Relaxed structures from a DFT study of a Ge vacancy near the interface of SiO2 on Si0.75Ge0.25(001) strained to Si

They can include metastable forms and reference structures, such as a clean host or a free molecule. Learned potentials proposed many of the starting structures, and made any amorphous part.

A periodic cell (Ge39H12O138Si226, charge +1, net moment 1 μB), relaxed in HSE06:
415
Lattice="10.8886 10.8886 0 -10.8886 10.8886 0 0.5327 0.1803 30.2467" pbc="T T T"
O -8.047 8.216 0.176
O 2.827 8.206 0.191
O -2.542 2.7 0.288
O -2.558 13.629 0.308
Si 1.681 7.11 0.644
Si -6.927 9.336 0.646
Si 4.42 15.007 0.635
Si 1.684 18.006 0.595
Si -1.748 9.125 0.744
Si 3.946 9.328 0.653
Si -9.577 12.181 0.72
Si 1.281 12.174 0.702
Si -6.435 15.056 0.679
Si -3.429 7.383 0.774
Si 7.265 12.446 0.781
Si -3.647 12.52 0.849
Si -3.41 18.282 0.809
Si -1.715 20.012 0.773
Si -1.428 3.776 0.853
Si -1.459 14.705 0.897
Si 2.84 16.318 1.844
Si 2.873 5.449 1.922
Si -2.563 5.523 1.973
Si -5.293 8.21 1.956
Si 0.079 8.214 1.968
Si 5.595 8.216 1.968
Si 2.817 10.934 1.975
Si -8.03 10.954 1.986
Si 0.134 19.113 1.971
Si -2.602 10.862 2.107
Si 8.314 10.85 2.127
Si 5.685 13.647 2.053
Si -2.574 16.443 2.052
Si 0.079 2.616 2.19
Si 0.065 13.513 2.179
Si -5.174 13.797 2.195
Si 1.526 4.085 3.331
Si -6.669 6.781 3.259
Si -9.381 9.566 3.345
Si 1.435 9.577 3.326
Si -6.655 12.342 3.344
Si 4.219 12.284 3.318
Si 1.538 14.956 3.306
Si -3.887 4.142 3.39
Si -1.194 6.811 3.375
Si 4.251 6.831 3.35
Si 6.871 9.537 3.426
Si -4.029 9.557 3.417
Si -1.139 17.711 3.377
Si -1.291 12.207 3.509
Si 9.635 12.179 3.525
Si -3.902 15.244 3.606
Si 2.818 8.197 4.643
Si -7.992 8.179 4.656
Si -2.596 8.184 4.713
Si 2.892 13.641 4.709
Si -7.978 13.697 4.732
Ge 0.194 16.313 4.743
Ge 5.544 16.333 4.735
Si -2.551 19.057 4.693
Si -2.578 2.75 4.777
Ge 0.135 5.41 4.754
Ge 0.093 10.838 4.831
Ge -5.372 10.93 4.785
Ge 5.509 10.897 4.78
Si -2.599 13.673 4.795
Ge 0.154 21.717 4.83
Ge 5.623 5.814 5.124
Ge -3.945 6.832 6.145
Ge 1.523 6.824 6.13
Si -6.717 9.511 6.135
Si 4.158 9.455 6.095
Ge 1.535 12.256 6.127
Si -1.169 14.931 6.127
Si 4.21 14.957 6.144
Ge 1.574 17.717 6.129
Si -1.23 4.053 6.168
Si 4.217 4.154 6.193
Si -1.286 9.477 6.184
Ge -9.347 12.303 6.159
Ge -3.957 12.303 6.188
Ge 6.932 12.277 6.163
Si -1.264 20.351 6.172
Si 5.526 7.902 7.261
Si -2.587 5.416 7.513
Si 0.1 8.145 7.522
Si -5.343 8.195 7.523
Si 2.862 10.831 7.523
Si 8.28 10.832 7.515
Si -8.035 10.87 7.527
Si -2.599 10.876 7.545
Si -5.362 13.639 7.543
Si 5.555 13.629 7.536
Si 2.898 16.323 7.536
Si 0.146 19.045 7.506
Si 0.092 2.696 7.55
Si 2.802 5.402 7.567
Si 0.155 13.589 7.571
Si -2.418 16.149 7.659
Si 6.899 9.34 8.704
Si 4.193 12.238 8.839
Si 1.461 4.026 8.905
Si -1.251 6.782 8.871
Si 4.183 6.783 8.857
Si -3.973 9.527 8.892
Si 1.476 9.491 8.865
Si -1.251 12.247 8.903
Si 9.606 12.218 8.897
Si -6.713 12.264 8.872
Si -3.977 14.947 8.905
Si 1.546 14.937 8.876
Si 6.952 14.952 8.884
Si -1.213 17.712 8.87
Si 4.213 17.717 8.903
Si 1.489 20.398 8.877
Si -2.601 8.148 10.215
Si 2.847 8.174 10.245
Ge 5.534 10.789 10.15
Si -2.621 19.021 10.195
Ge 0.087 5.389 10.269
Ge 5.551 5.436 10.285
Ge 0.113 10.844 10.279
Ge -5.368 10.903 10.263
Si -8.028 13.607 10.268
Si -2.578 13.612 10.295
Si 2.899 13.591 10.26
Si 8.284 13.601 10.275
Ge 0.134 16.253 10.256
Ge 5.581 16.316 10.273
Si 2.85 19.078 10.266
Ge 0.099 21.732 10.273
Si -1.292 9.46 11.625
Si 4.162 9.538 11.636
Si 9.58 9.456 11.609
Ge 6.873 12.225 11.634
Si -1.257 4.039 11.689
Ge -3.917 6.816 11.69
Ge 1.509 6.766 11.657
Si -6.732 9.559 11.671
Ge -9.371 12.235 11.671
Ge 1.532 12.24 11.662
Ge -4.012 12.292 11.706
Si -6.684 14.936 11.678
Si -1.24 14.945 11.689
Si 4.224 14.938 11.664
Ge -3.924 17.698 11.688
Ge 1.509 17.679 11.668
Si 0.133 2.701 13.028
Si 0.047 8.096 12.993
Si -5.346 8.223 12.981
Si 5.538 8.221 12.978
Si -2.658 10.805 12.973
Si 8.216 10.793 12.962
Si 0.148 13.59 13.026
Si 2.912 16.29 13.046
Si 0.025 18.985 12.992
Si -2.566 5.407 13.083
Si 2.906 5.409 13.058
Si -8.042 10.884 13.125
Si 2.863 10.878 13.104
Si 5.526 13.624 13.115
Si -2.564 16.302 13.086
Si -5.371 13.663 13.159
Si -1.281 12.166 14.23
Si 9.595 12.157 14.22
Si 1.424 9.421 14.299
Si 4.254 17.76 14.349
Si 1.408 20.308 14.303
Si 1.542 4.032 14.384
Si 4.254 6.871 14.354
Si -4.02 9.512 14.407
Si 6.865 9.51 14.404
Si 1.548 14.926 14.383
Si -1.255 6.787 14.472
Si -6.726 12.292 14.548
Si 4.17 12.288 14.532
Si -3.924 15.009 14.49
Si 6.961 14.988 14.466
Si -1.26 17.68 14.48
Si 0.007 10.744 15.569
Si 10.881 10.744 15.572
Si 2.803 8.145 15.692
Si -2.519 13.522 15.673
Si 8.364 13.516 15.665
Si 2.797 19.029 15.685
Ge 0.196 5.398 15.78
Ge -5.127 5.724 15.816
Ge 5.763 5.74 15.831
Si -2.639 8.198 15.785
Si 8.242 8.202 15.789
Ge 0.196 16.287 15.78
Si 3.001 2.957 15.931
Ge -5.319 10.901 15.886
Ge 5.569 10.903 15.882
Si 3.009 13.843 15.924
O 1.039 0.883 16.297
O 1.054 11.762 16.305
Si -0.833 3.614 16.941
Si -0.822 14.5 16.945
Si 4.195 4.589 17.061
Si 1.801 6.557 17.098
Si -6.939 9.598 17.079
Si 3.952 9.605 17.083
Si -1.487 9.74 17.062
Si 9.394 9.745 17.067
Si -3.598 12.042 17.126
Si 7.287 12.046 17.126
Si 4.196 15.477 17.062
Si 1.801 17.447 17.098
Si 0.785 2.01 17.435
O 2.294 2.618 17.426
Si 0.797 12.896 17.435
O 2.306 13.506 17.42
Ge -3.965 7.166 17.496
Ge 6.919 7.178 17.503
O 3.013 5.59 17.621
O -2.526 10.897 17.61
O 8.354 10.898 17.617
O 3.011 16.477 17.619
H -7.878 10.53 17.757
H 3.013 10.539 17.759
H -1.293 4.002 18.284
O -5.874 14.856 18.319
H -1.27 14.888 18.293
O 5.014 14.864 18.324
O 1.083 7.199 18.405
O -0.904 8.952 18.372
O -4.084 12.907 18.418
O 6.801 12.914 18.415
O 1.085 18.093 18.404
O -0.909 19.841 18.374
Si -5.563 8.565 18.615
Si 5.322 8.573 18.622
O 0.288 1.251 18.77
O 0.301 12.145 18.773
Si -0.265 7.675 19.147
Si -4.575 14.295 19.088
Si 6.31 14.297 19.095
O -3.351 15.366 19.132
Si -0.267 18.563 19.145
O -3.356 4.48 19.153
O -1.31 6.425 19.192
O -1.307 17.31 19.18
Si -2.885 6.026 19.395
O -4.976 9.866 19.443
Si -2.883 16.913 19.377
O 5.913 9.868 19.457
O -6.129 7.541 19.77
O 4.742 7.549 19.77
Si 0.027 1.268 20.361
Si 0.03 12.158 20.363
O 0.16 8.168 20.623
O -5.053 14.007 20.585
O 5.828 13.998 20.588
O 0.15 19.055 20.624
O -1.555 12.099 20.736
O 9.332 12.102 20.742
O 0.676 2.629 20.903
Si -5.254 10.427 20.944
O 0.671 13.52 20.912
O -3.138 6.329 20.982
Si 5.635 10.423 20.959
O -10.192 10.8 20.953
O 0.702 10.803 20.955
O -6.242 11.697 21.011
O 4.64 11.688 21.027
O -3.142 17.215 20.96
O -7.63 13.882 21.251
O 3.253 13.874 21.256
Si -6.317 7.69 21.379
Si 4.565 7.685 21.38
O -3.846 10.904 21.545
Si 4.709 13.244 21.468
Si -6.174 13.25 21.46
Si 0.047 9.461 21.586
O 7.04 10.909 21.56
Si 0.041 20.348 21.587
O 1.594 4.984 21.663
O 3.047 7.28 21.742
O 1.598 15.877 21.657
O 3.053 18.169 21.732
Si 1.784 3.365 21.807
O -5.959 9.223 21.773
O 4.937 9.212 21.786
O -1.533 9.728 21.833
O 9.351 9.732 21.84
Si -2.296 11.153 21.835
Si 8.592 11.158 21.845
Si 1.782 14.259 21.811
O -5.345 6.718 22.214
O 5.537 6.696 22.196
Si -3.857 6.138 22.429
Si -3.86 17.015 22.405
Si 2.329 6.097 22.578
Si 2.338 16.988 22.57
O -3.911 4.583 22.89
O -3.898 15.461 22.867
O 0.785 9.183 22.983
O -5.666 13.436 22.986
O 5.22 13.434 22.991
O 0.778 20.067 22.984
O 1.525 2.829 23.304
O -2.162 11.834 23.283
O 8.731 11.844 23.291
O 1.52 13.735 23.312
O 3.47 5.281 23.381
O 3.477 16.169 23.373
O -3.154 6.984 23.619
O -3.155 17.866 23.589
O 1.329 6.727 23.669
O 1.346 17.618 23.669
Si -4.677 14.405 23.826
Si 6.2 14.405 23.838
H 1.977 3.229 24.051
H 1.95 14.162 24.056
Si 0.669 8.108 24.177
Si 0.667 18.99 24.176
O -0.863 7.818 24.513
O -0.86 18.67 24.5
Si -2.79 12.116 24.733
Si 8.094 12.117 24.739
O -3.67 13.468 24.665
O 7.209 13.468 24.674
Si 3.932 5.128 24.908
O 5.322 15.24 24.911
O -5.542 15.254 24.899
Si 3.929 16.042 24.906
Si -2.296 18.133 24.933
Si -2.29 7.267 24.959
O -3.692 10.838 25.195
O 7.191 10.832 25.182
O 1.39 8.681 25.485
O 1.371 19.569 25.489
O 2.77 4.204 25.568
O 4.066 6.573 25.6
O 2.734 15.179 25.592
O 4.108 17.5 25.562
O -1.549 12.367 25.736
O -2.119 5.871 25.777
O 9.328 12.37 25.752
O -2.152 16.733 25.75
O -2.932 8.405 25.93
O 7.951 8.387 25.893
O 5.439 8.847 25.97
O -5.435 8.883 26.043
H -8.036 10.63 26.122
H 2.846 10.646 26.127
Si -3.986 9.605 26.21
Si 6.883 9.575 26.164
O 0.781 2.698 26.418
O 0.771 13.608 26.399
Si -6.336 7.689 26.685
Si 4.546 7.681 26.675
Si -8.741 9.464 26.666
Si 2.152 9.472 26.666
Si -0.722 2.264 26.879
Si 2.044 3.593 26.872
Si -0.724 13.156 26.866
Si 2.041 14.483 26.871
O -1.501 3.651 27.223
Si -1.896 5.228 27.243
O -1.521 14.529 27.22
Si -1.904 16.109 27.221
O -7.659 8.404 27.286
O 3.243 8.422 27.29
O 3.143 13.527 27.559
O 6.923 10.189 27.67
O -3.923 10.263 27.704
O -7.767 13.572 27.652
O -5.581 15.083 27.697
O 5.318 15.053 27.67
O 1.614 4.825 27.81
O -5.502 6.846 27.801
O 5.406 6.873 27.798
O 1.081 9.972 27.777
O 1.086 20.866 27.779
O 1.622 15.64 27.905
O -0.68 16.944 27.91
O -0.704 6.065 27.985
O -5.526 12.38 28.009
O 5.383 12.352 28.009
O -0.545 1.207 28.103
O -3.276 5.394 28.059
O -0.539 12.101 28.091
O -3.267 16.296 28.065
Si 4.581 13.729 28.257
Si -6.305 13.761 28.305
Si 6.035 16.352 28.343
Si -4.845 16.38 28.357
Si 6.166 11.133 28.742
Si 0.589 5.547 28.817
Si 0.128 10.792 28.79
Si 11.033 10.798 28.802
Si -4.73 11.184 28.766
Si 0.576 16.459 28.813
O -0.98 9.78 29.418
O 9.94 9.781 29.448
O 1.403 17.659 29.511
O 1.42 6.71 29.572
H -3.187 7.329 29.589
O -5.766 10.222 29.558
O 5.119 10.214 29.571
H -3.134 18.189 29.626
O 7.24 11.825 29.724
O -3.745 11.933 29.802
O 4.4 14.041 29.839
O 0.042 4.457 29.867
O -6.416 14.055 29.899
O -0.03 15.467 29.923
H 2.408 2.433 30.019
H 2.357 13.302 29.977
O -5.083 16.3 29.968
O 5.795 16.255 29.951
O -9.897 11.277 30.089
O 0.954 11.256 30.096

A periodic cell (Ge39H12O138Si226), relaxed in HSE06:
415
Lattice="10.8886 10.8886 0 -10.8886 10.8886 0 0.5327 0.1803 30.2467" pbc="T T T"
O 2.787 8.215 0.138
O -8.084 8.186 0.203
O -2.537 13.552 0.234
O -2.558 2.685 0.306
Si 1.667 7.104 0.619
Si 3.915 9.336 0.59
Si -6.468 15.017 0.635
Si 1.654 17.968 0.634
Si -6.959 9.309 0.663
Si -9.596 12.16 0.728
Si 1.299 12.159 0.732
Si 4.416 15.003 0.659
Si -3.424 18.263 0.723
Si -1.734 19.992 0.738
Si -3.414 7.38 0.808
Si -1.721 9.12 0.791
Si -3.632 12.448 0.782
Si 7.242 12.432 0.795
Si -1.415 14.626 0.792
Si -1.441 3.76 0.874
Si 2.858 5.431 1.865
Si 5.571 8.228 1.852
Si 2.821 16.297 1.884
Si -2.532 16.381 1.874
Si -2.558 5.511 2.004
Si -5.302 8.201 1.968
Si 0.114 8.2 2.005
Si -8.069 10.924 2.008
Si 2.829 10.909 1.99
Si 0.079 19.089 1.981
Si 8.306 10.823 2.109
Si -2.59 10.862 2.134
Si 5.678 13.637 2.082
Si -5.197 13.682 2.064
Si 0.078 2.6 2.207
Si 0.057 13.491 2.184
Si 4.274 6.811 3.231
Si 1.542 4.081 3.324
Si -6.683 6.777 3.28
Si -6.662 12.315 3.33
Si 1.491 14.949 3.342
Si -1.232 17.657 3.334
Si -3.891 4.136 3.416
Si -1.177 6.8 3.398
Si -9.434 9.539 3.359
Si 1.504 9.541 3.378
Si 6.825 9.511 3.36
Si -4.031 9.553 3.427
Si 4.207 12.268 3.35
Si -3.847 15.085 3.358
Si -1.267 12.195 3.547
Si 9.616 12.154 3.524
Si -2.891 18.776 4.639
Si -8.028 8.166 4.67
Si -2.586 8.184 4.723
Si 2.932 8.153 4.667
Si 2.868 13.634 4.729
Si -7.917 13.737 4.726
Ge -4.971 16.714 4.716
Si -2.576 2.739 4.79
Ge 0.168 5.407 4.767
Ge 0.135 10.823 4.843
Ge -5.376 10.928 4.794
Ge 5.52 10.861 4.788
Si -2.583 13.694 4.785
Ge 0.095 16.303 4.759
Ge 5.536 16.332 4.754
Ge 0.051 21.633 4.855
Ge 1.571 6.827 6.132
Si -6.735 9.509 6.133
Ge -9.361 12.284 6.126
Si -6.49 15.171 6.11
Ge 1.508 17.712 6.128
Si -1.453 20.185 6.141
Si -1.212 4.05 6.17
Ge -3.942 6.835 6.152
Si 4.323 9.339 6.172
Si -1.268 9.482 6.19
Ge -3.956 12.325 6.173
Ge 1.518 12.272 6.175
Ge 6.932 12.263 6.172
Si 4.189 14.96 6.156
Si -1.38 15.106 6.214
Si 0.137 2.715 7.547
Si -2.572 5.418 7.512
Si 2.932 5.457 7.534
Si -5.349 8.2 7.521
Si 0.131 8.15 7.518
Si 2.92 10.796 7.519
Si 8.282 10.822 7.53
Si -8.046 10.879 7.522
Si -2.593 10.897 7.534
Si 5.551 13.63 7.536
Si -5.321 13.706 7.536
Si 0.058 13.68 7.544
Si 2.859 16.329 7.533
Si 0.062 19.026 7.515
Si 5.805 7.913 7.572
Si -2.847 16.575 7.569
Si -6.704 12.303 8.834
Si 1.452 20.401 8.849
Si 1.548 4.061 8.86
Si -1.228 6.79 8.861
Si 4.242 6.811 8.94
Si -3.968 9.54 8.877
Si 1.503 9.498 8.872
Si 6.941 9.479 8.912
Si 4.193 12.248 8.855
Si 9.638 12.227 8.879
Si -1.26 12.278 8.904
Si -3.947 15.006 8.925
Si 1.5 14.956 8.881
Si 6.956 14.957 8.877
Si -1.276 17.696 8.902
Si 4.194 17.721 8.89
Ge 0.139 5.402 10.238
Si -2.59 8.16 10.199
Ge -5.363 10.933 10.237
Si 2.876 13.611 10.248
Si 2.828 19.09 10.248
Si 2.866 8.198 10.279
Ge 0.12 10.867 10.26
Ge 5.527 10.886 10.256
Si -8.003 13.625 10.266
Si -2.587 13.648 10.296
Si 8.302 13.611 10.264
Ge -5.331 16.302 10.349
Ge 0.101 16.288 10.262
Ge 5.576 16.325 10.26
Si -2.568 19.064 10.283
Ge 0.107 21.744 10.282
Si -1.283 9.477 11.612
Si -6.735 9.579 11.638
Si -1.224 4.055 11.659
Ge -3.914 6.828 11.671
Ge 1.522 6.782 11.668
Si 9.618 9.491 11.674
Si 4.165 9.567 11.681
Ge -9.357 12.253 11.663
Ge -4.006 12.312 11.697
Ge 1.533 12.252 11.665
Ge 6.897 12.29 11.689
Si -6.686 14.935 11.719
Si -1.234 14.955 11.705
Si 4.218 14.95 11.657
Ge -3.913 17.715 11.716
Ge 1.501 17.686 11.664
Si 0.145 2.718 13.023
Si 0.05 8.113 12.989
Si -5.347 8.242 12.957
Si 5.547 8.236 13.002
Si -2.657 10.819 12.961
Si 8.229 10.826 12.996
Si 0.15 13.601 13.033
Si 2.913 16.31 13.041
Si 0.056 18.999 13.022
Si -2.549 5.421 13.059
Si 2.906 5.422 13.079
Si -8.028 10.899 13.117
Si 2.857 10.902 13.127
Si 5.529 13.669 13.138
Si -2.553 16.313 13.105
Si -5.361 13.662 13.176
Si -1.279 12.173 14.23
Si 9.613 12.187 14.241
Si 1.423 9.433 14.307
Si 4.26 17.778 14.337
Si 1.433 20.328 14.316
Si 1.542 4.044 14.397
Si 4.259 6.885 14.37
Si -4.017 9.524 14.392
Si 6.875 9.527 14.422
Si 1.557 14.936 14.384
Si -1.25 6.8 14.463
Si 4.177 12.31 14.544
Si -3.915 15.018 14.501
Si 6.978 15.02 14.468
Si -1.247 17.691 14.494
Si -6.719 12.298 14.557
Si 0.005 10.754 15.575
Si 10.9 10.762 15.578
Si 2.805 8.161 15.7
Si -2.512 13.529 15.68
Si 8.373 13.543 15.678
Si 2.814 19.042 15.691
Ge 0.195 5.415 15.787
Ge -5.119 5.749 15.808
Ge 5.768 5.746 15.839
Si -2.637 8.212 15.774
Si 8.256 8.215 15.8
Ge 0.208 16.293 15.788
Si 3.005 2.965 15.939
Ge -5.31 10.906 15.885
Ge 5.575 10.92 15.893
Si 3.013 13.859 15.931
O 1.059 0.896 16.31
O 1.057 11.771 16.309
Si -0.824 3.632 16.957
Si -0.815 14.508 16.952
Si 4.198 4.6 17.067
Si 1.806 6.571 17.101
Si -6.923 9.604 17.086
Si 3.958 9.618 17.092
Si -1.487 9.75 17.061
Si 9.409 9.758 17.071
Si -3.593 12.049 17.127
Si 7.297 12.058 17.129
Si 4.207 15.495 17.053
Si 1.813 17.457 17.098
Si 0.795 2.025 17.441
O 2.303 2.635 17.441
Si 0.802 12.903 17.439
O 2.309 13.515 17.428
Ge -3.957 7.179 17.488
Ge 6.929 7.183 17.506
O 3.015 5.6 17.627
O -2.526 10.902 17.62
O 8.369 10.914 17.62
O 3.028 16.494 17.624
H -7.86 10.537 17.768
H 3.025 10.546 17.785
H -1.266 4.01 18.31
O -5.875 14.867 18.33
H -1.261 14.893 18.302
O 5.028 14.876 18.313
O 1.091 7.211 18.413
O -0.905 8.956 18.371
O -4.086 12.913 18.419
O 6.81 12.918 18.425
O 1.091 18.1 18.405
O -0.898 19.854 18.383
Si -5.55 8.569 18.615
Si 5.334 8.576 18.62
O 0.292 1.256 18.771
O 0.304 12.145 18.776
O -3.346 4.485 19.15
Si -0.263 7.682 19.144
Si -4.574 14.301 19.09
Si 6.317 14.306 19.089
O -3.349 15.37 19.141
Si -0.259 18.57 19.144
O -1.303 6.429 19.188
O -1.303 17.319 19.189
Si -2.88 6.034 19.379
Si -2.88 16.918 19.383
O -4.961 9.866 19.452
O 5.927 9.869 19.46
O -6.12 7.544 19.77
O 4.757 7.552 19.772
Si 0.026 1.27 20.358
Si 0.025 12.163 20.362
O 0.154 8.174 20.624
O -5.053 14.005 20.587
O 5.826 14.011 20.581
O 0.165 19.055 20.625
O -1.561 12.105 20.737
O 9.33 12.101 20.738
O 0.669 2.632 20.903
Si -5.255 10.429 20.946
O 0.662 13.527 20.911
O -3.138 6.339 20.965
Si 5.637 10.428 20.957
O -10.192 10.805 20.956
O 0.692 10.809 20.965
O -6.25 11.695 21.003
O 4.644 11.695 21.016
O -3.137 17.21 20.971
O -7.634 13.881 21.243
O 3.25 13.876 21.239
Si -6.312 7.69 21.376
Si 4.573 7.691 21.38
Si -6.179 13.248 21.453
Si 4.708 13.251 21.454
O 1.592 4.99 21.646
Si 0.035 9.464 21.587
O -3.856 10.919 21.557
O 7.038 10.915 21.568
Si 0.043 20.349 21.583
O 3.053 7.283 21.735
O 1.598 15.878 21.66
O 3.056 18.169 21.729
Si 1.782 3.371 21.799
O -5.958 9.223 21.776
O 4.935 9.221 21.785
O -1.547 9.731 21.828
O 9.35 9.725 21.824
Si -2.302 11.159 21.836
Si 8.595 11.153 21.838
Si 1.781 14.258 21.805
O -5.341 6.715 22.209
O 5.543 6.708 22.206
Si -3.853 6.133 22.409
Si -3.858 17.013 22.414
Si 2.332 6.098 22.562
Si 2.341 16.99 22.569
O -3.898 4.574 22.862
O -3.91 15.458 22.877
O 0.762 9.181 22.989
O -5.674 13.426 22.981
O 5.213 13.442 22.979
O 0.775 20.073 22.985
O 1.523 2.841 23.298
O -2.162 11.833 23.287
O 8.747 11.828 23.288
O 1.53 13.723 23.302
O 3.467 5.269 23.36
O 3.485 16.174 23.367
O -3.143 6.97 23.601
O -3.148 17.856 23.601
O 1.337 6.727 23.659
O 1.349 17.622 23.666
Si -4.69 14.395 23.826
Si 6.211 14.404 23.817
H 1.958 3.257 24.046
H 1.985 14.127 24.046
Si 0.666 8.099 24.177
Si 0.67 18.994 24.175
O -0.857 7.78 24.526
O -0.857 18.678 24.506
O 7.215 13.456 24.648
Si -2.803 12.103 24.735
Si 8.092 12.102 24.728
O -3.684 13.456 24.666
Si 3.916 5.127 24.893
O -5.566 15.237 24.895
O 5.351 15.252 24.893
Si 3.934 16.011 24.897
Si -2.289 18.132 24.943
Si -2.295 7.242 24.951
O -3.71 10.822 25.181
O 7.182 10.82 25.163
O 1.389 8.678 25.479
O 2.765 15.078 25.533
O 1.379 19.574 25.485
O 2.735 4.233 25.56
O 4.064 6.579 25.563
O 4.061 17.449 25.602
O -1.566 12.347 25.743
O -2.152 5.846 25.774
O 9.316 12.349 25.753
O -2.128 16.735 25.761
O -2.943 8.387 25.904
O 7.949 8.385 25.899
O -5.456 8.834 25.971
O 5.437 8.841 25.968
H -8.028 10.634 26.111
H 2.842 10.635 26.143
Si -4.017 9.571 26.172
Si 6.878 9.574 26.161
O 0.751 2.711 26.397
O 0.766 13.584 26.403
Si -6.351 7.671 26.679
Si 4.541 7.669 26.659
Si -8.735 9.473 26.661
Si 2.146 9.458 26.671
Si 2.04 14.47 26.842
Si -0.74 2.256 26.875
Si 2.026 3.585 26.858
Si -0.729 13.132 26.871
O -1.541 3.628 27.222
Si -1.922 5.208 27.243
O -1.522 14.512 27.209
Si -1.908 16.09 27.228
O -7.655 8.413 27.286
O 3.237 8.401 27.28
O -7.774 13.528 27.579
O 3.117 13.54 27.601
O -3.989 10.191 27.676
O 6.913 10.208 27.659
O -5.594 15.046 27.659
O 5.28 15.086 27.671
O 1.614 4.787 27.842
O 5.393 6.84 27.769
O -5.496 6.867 27.807
O 1.071 9.946 27.78
O 1.634 15.717 27.771
O 1.094 20.879 27.771
O -0.711 6.033 27.962
O -5.535 12.344 28.009
O 5.393 12.39 27.969
O -3.288 16.258 28.04
O -0.711 16.92 27.965
O -0.544 1.207 28.1
O -3.292 5.388 28.072
O -0.545 12.073 28.089
Si -6.327 13.727 28.263
Si 4.573 13.748 28.263
Si -4.865 16.343 28.327
Si 6.018 16.365 28.36
Si 6.14 11.156 28.719
Si 0.57 5.526 28.821
Si 0.136 10.777 28.804
Si 11.027 10.792 28.797
Si -4.757 11.126 28.752
Si 0.593 16.41 28.788
O 9.93 9.765 29.413
O -0.959 9.77 29.459
O 5.045 10.254 29.501
H -3.152 18.232 29.528
O 1.376 6.715 29.557
H -3.152 7.323 29.62
O -5.808 10.201 29.568
O 1.385 17.591 29.552
O -3.697 11.818 29.745
O 7.197 11.826 29.732
O -6.485 14.044 29.842
O 4.426 14.033 29.85
O 0.074 15.275 29.805
O 0.012 4.449 29.877
O -5.105 16.263 29.933
H 2.385 2.398 30.012
H 2.405 13.297 30.035
O 5.774 16.264 29.966
O -9.925 11.258 30.1
O 0.987 11.262 30.082
